O vacancy paired with Al replacing Hf at a head-to-tail 90° domain wall parallel to (011) in the ferroelectric o-phase (Pca21) of HfO2, a twin that exchanges b and c, by the operation (a,c,b), charge +1, defect at (0.5, 0, 0.5) and (0.25, -0.25, 0.75) of the non-polar parent's cell, 3-fold O site, one defect per 74 Å² of wall; r²SCAN on r²SCAN+rVV10 geometries (remark: not checked against measurements; the periodic cell distorts the wall's potential step; uncorrected for its images' field, which can attract the wall); energy difference between the two domains (absolute value): 0.930 eV
oxygen vacancy with an added hydrogen atom near the interface of monoclinic HfO2(001) deposited on amorphous SiO2, 0.5 Å into the monoclinic HfO2 from interface 2; HISS (remark: one site in one model; includes a wider rearrangement of the stack; not checked against measurements); passivation reaction energy (negative if exothermic) exchanging atoms with H2 molecules (Fermi level at mid-gap of monoclinic HfO2): -0.71 eV
melt-quenched amorphous InGaZnO4 (quench rate 3 K/ps), O atom (neighbours Ga at 1.82 Å (which has 4 O), Ga at 2.07 Å (4 O), In at 2.12 Å (6 O); 3.53 Å from the defect) at an O vacancy holding one H (charge -1; as H on metal; the missing O was bonded to 1 In, 1 Ga and 2 Zn; nearest metals Zn at 1.3 Å, Ga at 1.9 Å, Zn at 1.9 Å, In at 2.6 Å and Ga at 3.2 Å); LAK ΔSCF on r²SCAN geometries (remark: not checked against measurements; a learned potential made the glass; it may ionize in a larger cell; metals trap two of the electrons, and in HSE06 such forms are almost never as stable as charge +1; without the cell's charged background, about 0.2 eV higher per unit of positive charge); O 1s XPS binding energy shift vs. the mean over O atoms in the defect-free film: -0.48 eV
otherwise adsorbate-free AlAs(110) surface, reaction C2H5* + H* → C2H6(g) (recombinative desorption) at two top atoms that face each other across a trough (Al-C2H5 and As-H), 1.36 nm² cell; rev-vdW-DF2//r²SCAN+rVV10 (remark: not checked against measurements); ΔE_rxn (separated products): -0.46 eV; reaction energy, final state = products on the surface before desorption: -0.69 eV; ΔE_des of the gaseous product: 0.23 eV